Computed values

A Na dopant on a Bi site (Na_{Bi}) in tellurobismuthite (Bi2Te3) (with the pure elements as reservoirs) was studied in HSE06 (remark: not checked against measurements), where its formation energy with Fermi level in mid gap equals -0.78 eV, its most stable charge with Fermi level in mid gap equals -2 e and its formation energy with Fermi level at valence band top (charge -2) equals 0.09 eV. CH3CH2CH3 adsorbed on θ-CuAl2(101) (Al/Cu-terminated) was studied in rev-vdW-DF2, where its zero-point energy change on adsorption equals 0.01 eV, its net Bader charge on the adsorbate equals -0.07 e, its work function change on adsorption (one adsorbate per 1.41 nm²) equals -0.08 eV and its highest harmonic wavenumber of the adsorbate equals 2995 cm-1. A C atom (in a molecule with no bond to the surface; bonded to 2 O and C) of intact adsorbed EtCOOH on OH/H-terminated Si(100)-(2×1) (one of each per dimer, all OH on the same side of the dimer row) (coverage 0.85 per nm²) was studied in r2SCAN on r2SCAN+rVV10 geometries (remark: the surface is metastable, as it has a lower form; at best metastable, as a reacted form is lower), where its Bader charge of C (ground state) equals 1.60 e. Within ωB97M-V/SMD//B3LYP-D4, H2O + Si(OH)(GeH3)2(SiH3) → Si(OH)2(GeH3)(SiH3) + GeH4 (in water) (undissociated molecules at 1 mol/L in pure water, no explicit solvent) (remark: checked against only a few measurements) is found to have a Gibbs energy of reaction at 25 °C of -85.2 kJ/mol and an electronic energy of reaction of -67.2 kJ/mol. Cd–S bond cleavage in Cd(OH)(H2O)2-SH (a cluster model of CdS) by H3PO4 in aqueous solution (3 further explicit waters, etchant at 1 mol/L, an alternative to the lowest path found, a path on which the metal first binds the new group) was studied in r2SCAN-D4/SMD//B3LYP-D4 (remark: this method missed its lab check; the metal has fewer neighbors than in many solids, so may react far more easily than its film; the metal may hold too few waters; ωB97M-V's barriers on metals are below measured ones), where its Gibbs energy barrier at 25 °C (largest rise from the reactants or any minimum reached first) equals 56.2 kJ/mol. one P atom on free-standing monolayer 1H-MoS2 with O in place of one S of the upper face was studied in RPBE-D3(0) on r2SCAN+rVV10 geometries (remark: barely checked against measurements; a lower state that displaces an atom of the sheet isn't counted), where its binding energy (at its deepest site, against the free atom, positive if bound) equals 0.81 eV and its energy relative to an adatom on the pristine sheet (at its deepest site) equals 0.06 eV. Within ωB97M-V//r2SCAN+rVV10, the reaction Al* + 3 F* + 2 pyridine(g) → Al vacancy + AlF3(py)2(g) (py = pyridine) at a top Al atom (originally bonded to 5 F) on α-AlF3(11-20) (1.39 nm² cell) (remark: not checked against measurements) is found to have an overall reaction energy per atom removed of 1.28 eV. A C atom (in C2H3O2; bonded to 2 O and C) of reacted acetic acid (split into C2H3O2 (on Hf) and H (on O)) on HfO2 (amorphous, bare surface) (coverage 0.84 per nm²) was studied in PBEsol ΔSCF on r2SCAN+rVV10 geometries (remark: not checked against measurements; one small patch, and a learned potential made the glass; other products may be lower; less sure, as electrons probably drifted into a level that the hole pulls down), where its core-level C 1s binding-energy shift (relative to C bonded to 2 O and C in gaseous AcOH) equals -1.35 eV. Within HSE06 on r2SCAN geometries, a Ga atom (bonded to 4 O and 1 H; to 4 O without the defect; 1.86 Å from the defect) at an O vacancy with one H 2.9 Å away (charge -1; as H on metal; the missing O was bonded to 2 Ga and 1 Zn; the metals nearest to the vacant site are In at 2.1 Å, In at 2.1 Å, Zn at 2.2 Å, Zn at 3.3 Å and Ga at 3.4 Å) in amorphous In-Ga-Zn oxide (In:Ga:Zn = 2:1:2) (remark: such values missed their lab check; a learned potential made the glass; it may ionize in a larger cell; metals trap two of the electrons, and in HSE06 such forms are almost never as stable as charge +1; includes a lasting rearrangement of the glass) is found to have a quadrupole coupling C_Q of ⁷¹Ga of -21.6 MHz. Within r2SCAN, an Al–vacancy defect pair (Al_{Si}–V_{N}) in beta-N4Si3 (charge -1, Cs symmetry, local vibrational mode: the highest of 2, mostly of atoms other than the defect's Al, in a phonon gap) (remark: its lab check passed, but had no case like this) is found to have a harmonic wavenumber of 828 cm-1. A C atom (bonded to 3 H and N; one of 4 alike) of intact adsorbed SiH2(NMe2)2 on clean Cu(111) surface (coverage 1.14 per nm²) was studied in r2SCAN+rVV10, where its shortest bond length C-H equals 1.09 Å, its longest bond length C-H equals 1.10 Å, its bond length C-N equals 1.45 Å and its height above the adsorbate-free surface's top heavy atom equals 3.6 Å. A F–N defect pair (F_{O}–N_{O}) in monoclinic O2Zr (P2_1/c, #14) (charge +1, spin 1/2, on the O site with 3 Zr at a mean 2.09 Å and the O site with 3 Zr at a mean 2.09 Å, about C1 symmetry, nucleus: Zr with 5 O at 2.05 to 2.22 Å, 1 N at 2.13 Å and 1 F at 2.35 Å, 2.13 Å from the atom with the most spin) was studied in r2SCAN on HSE06 geometries (remark: this charge is never the stable one), where its net spin on the atom (in its Voronoi cell) equals -0.007 electrons. Within PW6B95-D3(BJ)//ωB97X-D3(BJ), the product complex of the gas-phase ligand exchange MoO2(acac)2 + BH3 → MoH(O)2(acac) + BH2OC(CH3)(CHC(CH3)(O)) (singlet; acac: acetylacetonate) (remark: not checked against measurements) is found to have an enthalpy at 298 K relative to the separated reactants of -113.3 kJ/mol. A Ru dopant on a Ti site (Ru_{Ti}) in rutile O2Ti (P4_2/mnm, #136) (charge +2, spin 1, about C2 symmetry, nucleus: Ti with 6 O at 1.89 to 2.13 Å, 3.66 Å from the atom with the most spin, mean of 2 alike) was studied in HSE06, where its net spin on the atom (in its Voronoi cell) equals 0.007 electrons, its net s spin on the atom (in its PAW sphere) equals 0.001 electrons, its net p spin on the atom (in its PAW sphere) equals 0.001 electrons and its net d spin on the atom (in its PAW sphere) equals 0.005 electrons. Within ωB97M-V/SMD//B3LYP-D4, the first intermediate in the cleavage of the Ge–Si bond of the SiGe cluster model Ge(SiH3)(OH)2-SiH3 by HF in aqueous solution (6 further explicit waters, etchant at 1 mol/L, associative path; at this point: adduct) is found to have a Ge-Si Wiberg bond order (bond to the leaving group) of 0.95, an intrinsic atomic orbital charge on the central Ge of 0.85 e, an intrinsic atomic orbital charge on the leaving Si of 0.43 e and a Ge-F Wiberg bond order (new bond) of 0.17. A La–La defect pair (La_{Hf}–La_{Hf}) in hafnon (HfO4Si) (charge -1, spin 1/2, about C2h symmetry, nucleus: Hf with 8 O at 2.07 to 2.33 Å, 4.51 Å from the atom with the most spin, mean of 2 alike) was studied in HSE06 (remark: the isotropic part lacks core polarization), where its isotropic ¹⁷⁷Hf hyperfine coupling a equals -0.94 MHz and its axial ¹⁷⁷Hf hyperfine coupling b (A∥ = a + 2b) equals 1.64 MHz.